DFT results

| crystal | case | method | remark | ¹⁷O quadrupolar coupling constant C_Q [MHz] | electric-field-gradient (EFG) asymmetry η |
|---|---|---|---|---|---|
| amorphous InGaZnO4 of low density (5.24 g/cm³) | O atom (bonded to 2 In and 1 Zn; 3.65 Å from the defect) at an O vacancy (charge 0; the missing O was bonded to 1 In, 1 Ga and 1 Zn; nearest metals Zn at 1.7 Å, In at 1.7 Å, Ga at 2.8 Å, In at 3.1 Å and Ga at 3.3 Å) | DFT (r2SCAN) | such values missed their lab check; a learned potential made the glass; the sign means little, as η is near 1 | 4.46 | 0.91 |